Computed values

GGA-PBEsol gives vacancy-compensated Al-doped Pca2₁ HfO2, Al on 12.5% of cation sites and vacancies on 3.12% of O sites (stress-free, Hf28Al4O62 SQS supercell, one configuration) (remark: not checked against measurements; a more distorted form of the stress-free polar phase is lower) an average ion-clamped dielectric constant ε∞ of 4.88.
GGA-PBEsol gives polar orthorhombic (Pca21) ZrO2 with Gd on 12.5% of the cation sites, Si on 6.25% of the cation sites and compensating vacancies on 3.12% of the O sites (stress-free, one quasi-random Zr26Gd4Si2O62 cell) (remark: not checked against measurements; the polar phase is strongly distorted) an average ion-clamped dielectric constant ε∞ of 5.21.